{"formula": "pristine Co(0001)", "case": "surface Co atom (bonded to 9 Co, and to S of the adsorbate; 0.1 Å above the adsorbate-free surface's top heavy atom; one of 3 alike) beside reacted SF4 (split into F2S (on Co) and 2 × F (on Co)), surface concentration Γ = 1.19 nm⁻²", "xc": "PBEsol ΔSCF on r2SCAN+rVV10 geometries", "remark": "its lab check passed, but had no case like this; its calibration, in a metal, may not carry over; other products may be lower; about the mean of a spin-split line", "BE(Co 2p3/2) relative to the Fermi edge with single-line experimental calibration [eV]": 778.39}
{"formula": "hydroxylated (101) face of α-cristobalite SiO₂ with 4.9 OH nm⁻² present as single silanols", "case": "band of the bend of OH bonded to Si (mixed with the antisymmetric Si-O stretch of O bonded to two Si; the higher in wavenumber of 2 such; one mode per cell) at the reacting site after the step O-SiMe3* + SiH(NMe2)3 → O-SiH(NMe2)2* + SiMe3(NMe2) (earlier: SiMe3(NMe2) binds at O-H and loses NMe2 as HNMe2), cell area 1.6 nm²", "xc": "r2SCAN+rVV10", "remark": "the product may have lower forms", "weight of the assigned motion in the band [%]": 39}
{"formula": "Si₀.₅Ge₀.₅(100)-(2×1) slab whose dimer atoms each carry one Cl", "case": "N atom (bonded to 2 H and C, and to Si of the surface; donating 2 H bonds to Cl) of intact adsorbed aniline, surface concentration Γ = 0.82 nm⁻²", "xc": "r2SCAN ΔSCF on r2SCAN+rVV10 geometries", "remark": "not checked against measurements; one random arrangement of the alloy", "N 1s core-electron binding energy shift ΔCEBE relative to N with 2 H and C as bonded neighbours in aniline vapour [eV]": 0.90, "initial-state part of the N 1s shift (relative to N bonded to 2 H and C in gaseous aniline) [eV]": 3.25, "final-state (screening) part of the N 1s shift (relative to N bonded to 2 H and C in gaseous aniline) [eV]": -2.35}
{"formula": "NbC", "sg": "Fm3̄m, No. 225", "case": "under uniaxial tension along [110], all other stress components relaxed", "xc": "r2SCAN", "remark": "past the first instability in r2SCAN", "length of the most stretched Nb–C bond at 25% tensile strain [angstrom]": 2.468, "length of the most stretched Nb–C bond at 27.5% tensile strain [angstrom]": 2.496, "length of the most stretched Nb–C bond at 30% tensile strain [angstrom]": 2.526, "length of the most stretched Nb–C bond at 32.5% tensile strain [angstrom]": 2.556, "length of the most stretched Nb–C bond at 35% tensile strain [angstrom]": 2.587, "length of the most stretched Nb–C bond at 37.5% tensile strain [angstrom]": 2.618}
{"formula": "2H-AlN", "case": "Al self-interstitial, spin magnetic moments of 1 and 0 μB in charge states 0 and -1, respectively, metastable in charge state -1", "xc": "DD-r2SCAN", "(0/−1) thermodynamic transition level above the valence band edge [eV]": 5.93, "(0/−1) thermodynamic transition level below the conduction band edge [eV]": 0.72}
{"formula": "H atom migration along the coincidence-matched Al(111)/TiN(111) heterointerface with Ti-terminated TiN", "case": "domain-matched at 13:12 surface unit cells, 16.1° twist, TiN carrying strains of -1.7% and -1.7%", "xc": "PBEsol", "remark": "the same calculation in r2SCAN missed its lab check; an idealized interface", "segregation energy from the Al lattice interior, most stable bulk site as reference (negative = stable segregation) [eV]": -0.64}
{"formula": "gaseous WI2", "case": "name: tungsten diiodide", "xc": "binary-encounter-Bethe (BEB) theory on G0W0 levels//ωB97X-D3(BJ)", "remark": "not checked against measurements", "electron-impact TICS at 50 eV [Å²]": 17.5, "electron-impact TICS at 70 eV [Å²]": 17.2, "electron-impact TICS at 100 eV [Å²]": 15.7, "electron-impact TICS at 200 eV [Å²]": 11.5, "electron-impact TICS at 500 eV [Å²]": 6.39, "electron-impact TICS at 1000 eV [Å²]": 3.78}
{"formula": "hydroxylated wurtzite ZnO(0001), with 5.6 bridging OH per nm²", "case": "Mo atom (bonded to 6 F, and to O of the surface) of intact adsorbed MoF6, coverage 0.92 per nm²", "xc": "PBEsol ΔSCF on r2SCAN+rVV10 geometries", "remark": "not checked against measurements; the slab has an unscreened polarization field; partly dissociated, with a bond stretched by over 18%; a bond of the surface opens; less sure, as electrons probably drifted into a level that the hole pulls down; less sure for a transition metal in a compound", "Mo 3d5/2 chemical shift referenced to the molybdenum atom bonded to 6 F in the free MoF₆ molecule [eV]": -6.58}